Computed values

Task: estimate the harmonic transition-state theory on RPBE//rev-vdW-DF2 result for the ligand detachment step from Ru(C6H6)(chd)* to chd* + Ru(C6H6)* at the Ru(10-15) surface (chd: 1,3-cyclohexadiene) (remark: the barrier may be too low, as DFT didn't follow the whole path; DFT didn't follow the whole path).
Answer: log10 of the forward rate constant in s⁻¹ (200 °C) 9.3, log10 of the forward rate constant in s⁻¹ (300 °C) 10.0, log10 of the forward rate constant in s⁻¹ (400 °C) 10.4, log10 of the backward rate constant in s⁻¹ (300 °C, per site at unit coverages) -12.2 and log10 of the reaction probability per collision from the gas (300 °C) 0.0

Task: estimate the harmonic transition-state theory on RPBE//rev-vdW-DF2 result for Mo(110): cyclo[CH2CH2CH2CH2CH]* → cyclo[CH2CH2CH2CHCH]* + H*.
Answer: log10 of the forward rate constant in s⁻¹ (200 °C) 10.9, log10 of the forward rate constant in s⁻¹ (300 °C) 11.2, log10 of the forward rate constant in s⁻¹ (400 °C) 11.5 and log10 of the backward rate constant in s⁻¹ (300 °C, per site at unit coverages) 5.6